Computed values

VCo3, (0001) film, about 14 Å thick / PBEsol+DMFT / calculated band gap 0.00 eV
Zr₂Ru₃NiSi₃ (space group Amm2) / HSE06 / calculated band gap 0.00 eV
Pt4Pd5Zn4, (110) film, about 14 Å thick (on the ordered crystal's own axes), with Ni for the outermost Pt / HISS / calculated band gap 0.00 eV
K₂HfH₆ (space group P-62m) / GW (G0W0@HSE06) / calculated band gap 6.25 eV
Fe₃Ir (space group Pmmn) / HISS / calculated band gap 0.00 eV
BaO, (10-10)-oriented slab, about 8 Å thick, with Ca for the outermost Ba / rev-vdW-DF2 / calculated band gap 1.43 eV
Mg₅Zr₄, (101)-oriented slab, about 8 Å thick ({103} on the underlying tetragonal axes), with Zn for the outermost Mg / HSE12s / calculated band gap 0.00 eV
VPt3 (space group P21/m) / HSE06 / calculated band gap 0.00 eV
tolovkite (IrSbS) / HSE06 / calculated band gap 2.21 eV
ScCoGe (space group P-62m), (10-10) facet, 11.0 Å film / HSE06 / calculated band gap 0.00 eV
SnO (space group P2₁2₁2₁), (010) facet, 13.6 Å film / HSE06 / calculated band gap 1.77 eV; vs measured: bulk SnO (P4/nmm): band gap = 0.7 eV (indirect, approximate)
orthorhombic PdSi, (110) facet, 7.3 Å film / PBEsol / calculated band gap 0.00 eV; vs measured: bulk PdSi (B31, Pnma): band gap = 0 eV (a metal, no gap)
CsPbAs (space group R3m), (010) facet, 15.3 Å film / HISS / calculated band gap 0.87 eV
YRhGa (space group Pnma), (010) surface, 4.3 Å film / r2SCAN / calculated band gap 0.00 eV
Hf₃TiS₄Se₄ (space group Cm) / rev-vdW-DF2 / calculated band gap 0.18 eV
InSn3, (0001) film, about 11 Å thick / LDA / calculated band gap 0.00 eV
V₃IrRh (space group Cmmm) / r2SCAN / calculated band gap 0.00 eV
InAl₂P₂Sb (space group I-4m2), (100) facet, 6.2 Å film / GW (G0W0@r2SCAN) / calculated band gap 1.11 eV
InAl₃Sb₂As₂ (space group P1) / HLE17 / calculated band gap 0.89 eV
PtCu4Ga (space group P-3m1) / r2SCAN / calculated band gap 0.00 eV
BaCdBiF, (100) film, about 9 Å thick (on the ordered crystal's own axes), with Sb for the outermost Bi / HSE06 / calculated band gap 1.12 eV
PdCuAl₂ (space group Fm-3m), (110) facet, 12.7 Å film / r2SCAN / calculated band gap 0.00 eV
Ga₂InB₃AsSb₅ (space group Pmm2) / HSE06 / calculated band gap 0.00 eV
CdZn₃S₃Te (space group Imm2) / HSE06 / calculated band gap 1.38 eV